Calculated properties

formula, symmetry, system, method, remark, e²Qq/h of ¹¹⁵In [MHz], Voronoi atomic spin population ρ [electrons]
InGaZnO4, P2/m, "Ag on the Ga site (AgGa), Ga and Zn ordered in rows, charge -1, spin 1/2, about Cs symmetry, nucleus: In with 6 O at 2.16 to 2.23 Å, 3.68 Å from the atom with the most spin", DD-PBE0 on HSE06 geometries, -, 190, 0.000
bixbyite In2O3, Ia-3, "pair made of Si on the In site and an O self-interstitial (Si_In–O_i), charge 0, spin 1/2, on the In site with 6 O at a mean 2.19 Å, about C1 symmetry, nucleus: In with 7 O at 2.09 to 2.47 Å, 2.09 Å from the atom with the most spin", DD-PBE0 on HSE06 geometries, this charge is never the stable one, 211, -0.006